{"formula": "AlSbSeZn", "sg": "R3m", "xc": "PBEsol", "remark": "without LO-TO splitting", "highest optical phonon frequency at Γ [cm-1]": 344}
{"formula": "Bi2AsTe", "sg": "R-3m", "xc": "PET-OMat-S (machine-learned potential)", "remark": "without LO-TO splitting", "highest optical phonon frequency at Γ [cm-1]": 131}